Computed values

HSE run on wurtzite GaN with Ti on 18.8% of the cation sites and compensating vacancies on 6.25% of the cation sites, stress-free, one quasi-random Ga36Ti9N48 cell, single domain (remark: the same calculation in r2SCAN+rVV10 missed its lab check) finished: piezoelectric coefficient d33 = 4.5 pm/V, piezoelectric coefficient d31 = -1.7 pm/V, piezoelectric coefficient d15 = -1.8 pm/V, piezoelectric strain coefficient d33,f of a laterally clamped film, along c = 3.39 pm/V